DFT results

| Compound | Space group | Case | Functional | Remark | Result |
|---|---|---|---|---|---|
| trigonal Ti2W5C3N4 | P3m1 | substitutional O impurity at the N site (site 3 of 4), O doping level: 8.33% | optB88-vdW | - | mean density of states in a window of roughly ±0.4 eV centred on E_F 0.380 states/eV per atom |
| monoclinic ordered BaMgSi0.75Ge0.25 | Pm | - | MACE-MPA-0 (machine-learned potential) | - | volume per atom 28 Å^3/atom |
| triclinic Nb10Ga3Sn3 | P1 | neutral Ga vacancy defect (next to 2 Ga and 8 Nb), pure-element reservoirs, 32-atom supercell | BEEF-vdW | doubtful: it includes the strain energy of another functional's geometry | formation energy E_f 2.9 eV |
| cubic Fr2PdBr6 | Fm-3m | - | DFT-PBEsol | - | Poisson's ratio (Hill) 0.266; polycrystalline longitudinal sound velocity 1.818 km s⁻¹; polycrystalline shear wave velocity 1.027 km s⁻¹; Debye temperature (elastic) 104.7 K |
| (010) orthorhombic FePt3Cu2 surface | Cmmm | film thickness 11.7 Å | DFT-PBEsol | - | work function φ 5.2 eV |
| Mg2InAl3O8 | C2/m | Sc substituting for Al (4-fold site), 1 in 6 | DFT-r2SCAN | - | lattice parameter along the a axis 10.21 angstrom; b lattice parameter 5.841 angstrom; lattice constant c 5.987 angstrom; average distance from the impurity site to the 4 nearest atoms 1.975 angstrom; relative change in volume per atom 3.333 % |
| B24AuSi7 | P1 | far pair | DFT-r2SCAN | - | minimum Au–Au separation 3.806 angstrom |
| orthorhombic ordered Cs0.5K0.5AcCl4 | Imma | - | DFT-HSE06 | - | volume per atom 33 Å^3/atom |
| monoclinic Li2MnTeO6 | C2 | neutral H at an interstitial site, pure-element reservoirs, 30-atom supercell | DFT-r2SCAN | - | formation energy E_f -0.4 eV |
| (100) orthorhombic Sc3FeC4 surface | Immm | film thickness 5.0 Å | r2SCAN+rVV10 | - | work function φ 3.8 eV |
| (11-20) rhombohedral Sc3S2 surface | R-3m | film thickness 3.6 Å | DFT (LDA) | - | work function φ 2.9 eV |
| orthorhombic Co5B2P | Fmmm | substitutional Pd impurity at the Co site (4-fold site), 1/20 substitution | PBEsol+DMFT | - | maximum PM-phase persistent d-shell moment 0.383 μB; instantaneous d-shell moment (maximum over sites) 1.471 μB |